DFT results

With LDA, we obtain for LiBe2SiGe [P4/nmm, tetragonal] ((001) plane strained biaxially by -1.5%) (remark: doubtful) an electronic DOS in a window of about ±0.2 eV centered on the Fermi energy of 0.188 states/eV per atom. With r2SCAN, we obtain for Hf5GaSn3 [P63/mcm, hexagonal] (under uniaxial strain of -1.5% in the [1-100] direction, other dimensions fixed) an electronic DOS in a window of about ±0.4 eV centered on the Fermi energy of 0.503 states/eV per atom. Calculations on WMo3N4 [P-6m2, hexagonal] with PBE yield a lattice parameter a of 2.864 angstrom, a lattice parameter c of 11.46 angstrom, a density of 10.77 g/cc and a mean nearest-neighbour distance of 2.161 angstrom. With r2SCAN, we obtain for Rh3Si2 [P-3m1, trigonal] ((0001) plane strained biaxially by +1%) a minimum optical phonon frequency ω_min at the Γ point (imaginary modes negative) of 170.8 cm⁻¹. Calculations on Pb3STe2 [I4/mmm, tetragonal] ((001) plane strained biaxially by +0.8%) with r2SCAN yield an out-of-plane strain normal to (001) of -0.144 %. Calculations on Ge7Si9 [Pm, monoclinic] ((010) plane strained biaxially by +2.4%, remaining dimensions unchanged) with PBEsol (remark: doubtful) yield a m_e* of 0.23 m₀. Calculations on ScGaO3 [C2/m, monoclinic] with MACE-MPA-0 (machine-learned potential) (remark: without LO-TO splitting) yield a highest phonon wavenumber at q = 0 (without LO–TO splitting) of 686 cm⁻¹. With MACE-MPA-0 (machine-learned potential), we obtain for In3P2As [Cm] a formation enthalpy of -0.2 eV/atom. With PBE0@PBE, we obtain for a two-dimensional (2D) nanosheet of Bi3AsSeSTe4 (remark: doubtful) an EA of 3.9 eV. Calculations on TaWMoRu [F-43m] with PBEsol (remark: without LO-TO splitting) yield a highest phonon wavenumber at q = 0 (without LO–TO splitting) of 234 cm⁻¹. With PBEsol, we obtain for Cs2RbI3 [I4/mmm] (+3% uniaxial strain along [001], other dimensions held) a strain energy per atom of 3.221 meV per atom and a uniaxial stress (+ tensile, − compressive) of 0.604 GPa. With PBEsol+D3, we obtain for MgZn2O3 [Cm] (remark: doubtful: it includes the strain energy of another functional's geometry) a formation enthalpy of -1.9 eV/atom. With r2SCAN, we obtain for PbSi5Ge4C2 [Cm, monoclinic] a volume per atom of 19 Å3/atom. With PBE, we obtain for orthorhombic perovskite BaTiO3 a formation enthalpy of -3.1 eV/atom. In the lab, BaTiO3 (P4mm) shows a formation enthalpy of -1659.8 kJ/mol (298 K). With PBEsol, we obtain for Nb3Ru3SnGeSi2 [Pm, monoclinic] a theoretical energy band gap of 0.0 eV. Calculations on NaAgCl2 [P4/mmm, tetragonal] with PBEsol yield an orientationally averaged effective hole mass (harmonic average) of 0.649 m₀, a Hill-averaged shear modulus G_H of 12.98 GPa, an E_VRH of 35.20 GPa, an elastic constant C11 of 56.44 GPa and an elastic constant C12 of 38.43 GPa.